First-principles data

Crystal	Space group	Case	Method	Remark	Result
Ga-Zn-O in the amorphous phase (Ga:Zn at. ratio 1:1)	-	O atom (bonded to 3 Zn; 3.87 Å from the defect) at an O vacancy holding two H (charge 0; as two H on metals; the missing O was bonded to 2 Ga and 1 Zn; nearest metals Ga at 1.8 Å, Zn at 1.9 Å, Ga at 2.2 Å, Zn at 3.2 Å and Ga at 3.2 Å)	LAK on r²SCAN geometries	such values missed their lab check; a learned potential made the glass	¹⁷O QCC (C_Q) 4.33 MHz
wurtzite aluminium nitride	#186	aluminum-site magnesium, charge 0, spin 1/2, about C3v symmetry, nucleus: Al with 4 N at 1.87 to 1.91 Å, 1.91 Å from the atom with the most spin, mean of 3 alike	PBEsol on HSE06 geometries	the isotropic part lacks core polarization	²⁷Al isotropic hyperfine coupling constant -15.6 MHz; b(²⁷Al) = (A∥ − A_iso)/2 0.54 MHz
zinc-blende boron monophosphide	-	phosphorus-site oxygen	G0W0 from r²SCAN + r²SCAN relaxation energies	not converged with the cell's size; not checked against measurements	transition level ε(+/0) measured from the VBM 0.96 eV
one Sb atom on free-standing monolayer 1H-MoTe2 with O in place of one Te of the upper face	-	-	RPBE on r²SCAN+rVV10 geometries	the same calculation in r2SCAN+rVV10 missed its lab check	E_bind at the most favourable binding site, free-atom reference, positive when bound -0.06 eV; relative energy of the permeation transition state (reference: isolated atom) 2.61 eV; most favorable site energy, adatom on the perfect sheet as reference 0.04 eV; relative energy of the pass-through transition state (zero: adatom on pristine sheet) 2.60 eV
otherwise H-covered GaN(0001)	-	reaction NH3(g) + CH3* → NH2* + CH4(g) (exchange with a surface group; the molecule's H atom bonds to the surface group's C atom, and the rest of the molecule stays on the surface) at a surface Sc atom next to Ga, H on three top atoms in four, a neighbouring Ga bears H, 1.05 nm² cell	rev-vdW-DF2//r²SCAN+rVV10	not checked against measurements	activation energy from the adsorbed state 0.35 eV; transition-state energy relative to the separated reactants -1.47 eV; reverse reaction barrier relative to the adsorbed product state 0.95 eV
a-InGaZnO (In:Ga:Zn = 10:1:1)	-	In atom (bonded to 6 O at 2.11 to 2.32 Å), non-defective cell, melt-quench realization 2	LAK on r²SCAN geometries	such values missed their lab check, which had only other elements; a learned potential made the glass; the sign means little, as η is near 1	¹¹⁵In quadrupolar coupling constant C_Q -152 MHz
gas-phase dissociation HfF4(NCMe)⁺ (rearranged) → HfF3(NCMe) + F⁺	-	NCMe: acetonitrile	ωB97M-V//ωB97X-D3(BJ)	not checked against measurements	D(0 K) 12.88 eV
Mg-doped wurtzite ZnO with Mg on 58.3% of cation sites	-	cell and ions relaxed to zero stress, one Mg28Zn20O48 SQS cell, single ferroelectric domain	HSE06	the same calculation in r2SCAN+rVV10 missed its lab check	piezoelectric strain coefficient d33 15.6 pm/V; piezoelectric strain coefficient d31 -6.7 pm/V; piezoelectric strain coefficient d15 -8.0 pm/V; effective d33,f of a film clamped by its substrate, along c 8.26 pm/V
clean In0.5Ga0.5As(110) with adsorbed HCl	-	intact molecule, surface coverage 0.69 nm^-2	rev-vdW-DF2//r²SCAN+rVV10	the same calculation in r2SCAN+rVV10 missed its lab check; the alloy is an ordered stand-in; at best metastable, as a reacted form is lower in r2SCAN+rVV10	binding energy to the surface (negative if bound) -0.44 eV
gas-phase reaction [SrCl2]2 → 2 SrCl2	-	-	ωB97M(2)//PBE0-D3(BJ)	not checked against measurements	ΔH_diss at 298 K 240.7 kJ mol⁻¹
O-terminated TiN(111) with 1 ML O on the sites of the next N layer and H on 1/3 of the O atoms	-	reaction O-H* + hexyne → O-(hexyne·H)* (hexyne = 3-hexyne), 0.93 nm² surface unit cell, gas-phase pressure of 10 Pa	transition-state theory on rev-vdW-DF2//r²SCAN+rVV10	this method missed its lab check on sticking probabilities; a higher saddle may lie on the way; its electronic state is in doubt; the product can fall back, so it assumes a further step that takes 1 s	log10 of the site-normalized net reaction rate in s⁻¹ at 150 °C, with competing channels neglected -1.5; log10 of the site-normalized net reaction rate in s⁻¹ at 250 °C, with competing channels neglected -3.0; log10 of the site-normalized net reaction rate in s⁻¹ at 350 °C, with competing channels neglected -4.9; log10 of the site-normalized net reaction rate in s⁻¹ at 450 °C, with competing channels neglected -6.2
(010)-oriented monoclinic ZrO2 between two (001)-oriented TiN electrodes	-	Zr atom (bonded to 5 O at 1.95 to 2.23 Å and 1 N at 2.20 Å; 2.3 Å into the monoclinic ZrO2(010) from the electrode's outer plane) in a stack	LAK ΔSCF on r²SCAN geometries	atoms' shifts narrowly missed their lab check; one small model of the interface; the stack has a lower, rebuilt form; the stack's own moments are left out; a final state screened by an electron from the metal, up to 1 eV under the poorly screened one; the oxide's binding energies are probably too high	EB^F(Zr 3d, solid) − EB^V(Zr 3d, ZrF4 gas) -9.66 eV
N on O's site in amorphous InGaZnO4	-	charge 0, with N bonded to Ga at 1.89 Å, Zn at 1.95 Å, Zn at 1.95 Å	r2SCAN	a learned potential made the glass	Bader charge of that N -1.11 e
gaseous ZrHF3⁻	-	doublet, anion of: trifluorohydridozirconium	ωB97X-D3(BJ)	-	Hirshfeld atomic charge of Zr 0.36 e; Hirshfeld atomic charge of H -0.26 e; per-atom F Hirshfeld charge -0.37 e; Hirshfeld ρs(Zr) 0.90; Hirshfeld ρs(H) 0.03; Hirshfeld spin population per F atom 0.03
Bi-doped rutile TiO2 with 2 Bi replacing Ti and 1 O vacancy per 8 formula units	-	most stable ordering identified (Cm), optimized at zero stress, undistorted rutile axes labeled so that a ≤ b	PBEsol on r²SCAN+rVV10 geometries	not checked against measurements	⟨Z*aa⟩ of O -2.67 e; mean oxygen dynamical effective charge along the b axis -2.67 e; average Born effective charge of O along the c axis -3.22 e
amorphous SiO2 with 4.1 OH per nm²	-	reaction O-H* + Ru(EtCp)2 → O-Ru(EtCp)* + EtCpH (Ru(EtCp)2 = bis(ethylcyclopentadienyl)ruthenium) at a full inhibitor layer of CF3COOH (bound by CF3COOH + OH* → C2O2F3* + H2O; 3.4 per nm²), 1.45 nm² cell	rev-vdW-DF2//r²SCAN+rVV10	not checked against measurements; one patch of a glass that a learned potential made; the separated products may be too high; the slab has a lower form	energy of the separated products relative to the separated reactants 2.36 eV
gaseous GeCl3	-	name: trichlorogermyl radical	B2GP-PLYP-D3(BJ)//ωB97X-D3(BJ)	not checked against measurements	ionization energy without geometry relaxation 9.59 eV; IP_ad 8.46 eV; electron affinity at the fixed neutral geometry 2.86 eV; electron affinity (adiabatic) 3.81 eV; anion VDE 4.46 eV
(2×1)-reconstructed Si(100) surface with one Si–OH and one Si–H per dimer, all Si–OH on the same side of the row	-	surface Si atom (bonded to 3 Si, and to C of the adsorbate; 1.5 Å below the adsorbate-free surface's top heavy atom) beside reacted AlMe3 (split into C2H7AlO (with OH from the slab, on O) and CH3 (on Si)), at a coverage of 0.85/nm²	r²SCAN+rVV10	other products may be lower	min. Si-Si bond distance 2.36 Å; longest Si–Si bond length 2.41 Å; length of the Si-C bond to the adsorbed species 1.88 Å
solid In(C13H20N2O2)Cl (C13H20N2O2 has SMILES CC([O-])=CC(C)=NCCCN=C(C)C=C(C)[O-])	-	molecular crystal, space group P-1, 4 formula units per primitive cell	rev-vdW-DF2	this method missed its lab check on differences between like compounds; this functional's sublimation energies depend on the pseudopotentials	static energy of sublimation ΔE_sub, phonons and molecular vibrations excluded 154.0 kJ mol⁻¹; subl. enthalpy (298 K, ΔE_static − 2RT approximation) 149.1 kJ mol⁻¹; negative of the intermolecular lattice energy 167.3 kJ mol⁻¹; negative of the intramolecular strain energy in the crystal -13.2 kJ mol⁻¹
pair of neutral P and Co atoms in vacuum	-	lowest-energy electronic state found	scalar-relativistic r²SCAN	-	gap from the lowest to the next electron configuration found with the atoms 2 Å apart 0.08 eV
β-Si3N4(0001) with 6.0 OH and 6.0 NH per nm²	-	reaction N-H* + hexyne → N-(hexyne·H)* (hexyne = 3-hexyne), 1.50 nm² cell, gas at 10 Pa	transition-state theory on r²SCAN+rVV10	this method missed its lab check on sticking probabilities; a higher saddle may lie on the way; an unconfirmed saddle; the slab has a lower form; with estimated vibrations	log10 of the pre-exponential factor for the reaction from the adsorbed state in s⁻¹ at 250 °C 12.6; log k (base 10, k in s⁻¹) for the surface reaction from the adsorbed state at 250 °C -22.9
sinoite (disilicon dinitride oxide)	-	silicon-site tin, charge -1, spin 1/2, about C1 symmetry, nucleus: Si with 1 O at 1.61 Å and 3 N at 1.66 to 1.75 Å, 3.07 Å from the atom with the most spin	DD-PBE0 on HSE06 geometries	this charge is never the stable one	N↑ − N↓ in the atom's Voronoi cell 0.009 electrons
orthorhombic Rh5Si3	#55	r2SCAN-relaxed structure, c < a < b	r²SCAN + Boltzmann transport with a constant mean free path	this method missed its lab check	ordinary RH (B ∥ a, B → 0, 295 K) 2.38 ×10⁻¹⁰ m³/C; ordinary low-field Hall coefficient RH for B ∥ b at 295 K (negative for electrons) 2.83 ×10⁻¹⁰ m³/C; low-field ordinary Hall coefficient RH at 295 K for B ∥ c 0.136 ×10⁻¹⁰ m³/C; direction-averaged ordinary low-field Hall coefficient RH at 295 K (negative for electrons) 1.78 ×10⁻¹⁰ m³/C
TaAs	I41md	free-standing 1.72 nm thick (100) film, 10 atomic layers	RPBE on rescaled r²SCAN geometries	-	Fermi-level DOS per atom 0.267 states/(eV atom)
monoclinic hafnium(IV) oxide	#14	hafnium-site sodium, N↑ − N↓ equivalent to 1 μB at q = 0 and 0 μB at q = -1, higher-lying local minimum at q = 0	HISS	such values missed their lab check	vertical PL energy, conduction band electron captured by the defect at q = 0 3.33 eV; E_abs for electron photoemission to the conduction band from q = -1 (vertical) 6.47 eV
dissociation of adsorbed CH3O into HCHO* and H* on Si-terminated CoSi2(111)	-	-	rev-vdW-DF2	-	breaking C-H bond distance at the TS 1.63 Å; transition-state imaginary-mode wavenumber with immobile slab atoms, sign dropped 700 cm^-1; Q_ads^TS (Bader, net) -0.99 e; ZPE correction to Ea,fwd -0.14 eV
decomposition of surface-bound PF3 to surface-bound PF2 and fluorine adatom on Rh(111)	-	-	harmonic transition-state theory on r²SCAN+rVV10//rev-vdW-DF2	the same calculation in rev-vdW-DF2 missed its lab check on barriers; the slab's lower magnetic state isn't used	log10 of the rate constant of the forward reaction in s⁻¹ at 200 °C 2.0; log10 of the rate constant of the forward reaction in s⁻¹ at 300 °C 3.9; log10 of the rate constant of the forward reaction in s⁻¹ at 400 °C 5.3; log10 of the reverse rate constant in s⁻¹ at 300 °C, per site at unit coverages 6.2; log₁₀ of the surface reaction probability per collision from the gas phase at 300 °C 0.0
LiCa2Si3	Pnnm	r2SCAN structure, axes c < a < b	HSE06	-	ρλ along the a axis at constant λ 70.1 ×10⁻¹⁶ Ω m²; (ρ₀λ)_b, constant mean free path 738 ×10⁻¹⁶ Ω m²; ρλ along the c axis at constant λ 18.4 ×10⁻¹⁶ Ω m²; ρλ product (constant mean free path, from the direction-averaged conductivity) 42.9 ×10⁻¹⁶ Ω m²
first transition state in the aqueous cleavage of the Ge-N bond of Ge(OH)3-NHGe(OH)3 (a cluster model of the oxidised surface of a nitride of Ge) by H3PO4	-	3 further explicit waters, etchant at 1 mol/L, associative path; at this point: Ge-O forms	ωB97M-V/SMD//B3LYP-D4	-	Wiberg bond index of the Ge–N bond to the leaving group 0.62; intrinsic atomic orbital partial charge on the central germanium atom 1.76 e; IAO partial charge of the leaving nitrogen atom -0.89 e; Wiberg index of the developing Ge···O bond 0.08
an O vacancy with added H near the interface of Si4O5N2 on Si(001)	-	0.3 Å into the amorphous Si4O5N2 from interface 1	HISS	one site in one model; not checked against measurements	Eb(H) at constant q = 0 (vs. free H atom, Eb > 0 means bound) 1.95 eV; BE relative to gas-phase atomic H (EF − EV = 0 in Si, positive = favorable binding) 2.81 eV; binding energy relative to an isolated H atom with the Fermi level at Si midgap (positive = bound) 2.11 eV
polar orthorhombic (Pca21) ZrO2 with Fe on 18.8% of the cation sites and compensating vacancies on 4.69% of the O sites	-	stress-free, one quasi-random Zr26Fe6O61 cell, lowest unconstrained path found for polarization reversal in 32 formula units	r²SCAN+rVV10	the saddle is unconfirmed	VTS per cation 33.53 Å³; computed bandgap energy (at the transition state) 1.48 eV
clean tungsten (110) surface	-	reaction [C2H6N]* + AlMe3 → Me* + [C2H6N]AlMe2 (AlMe3 = trimethylaluminium) at a full inhibitor layer of bis(dimethylamino)dimethylsilane (bound by SiMe2(NMe2)2 → SiC4H12N* + C2H6N*; 1.3 per nm²), 1.48 nm² surface unit cell, gas-phase pressure of 10 Pa	transition-state theory on optB88-vdW//r²SCAN+rVV10	not checked against measurements; from a constrained structure, not a true saddle; with estimated vibrations	log10 of the site-normalized net reaction rate in s⁻¹ at 150 °C, with competing channels neglected 3.1; log10 of the site-normalized net reaction rate in s⁻¹ at 250 °C, with competing channels neglected 2.8; log10 of the site-normalized net reaction rate in s⁻¹ at 350 °C, with competing channels neglected 2.1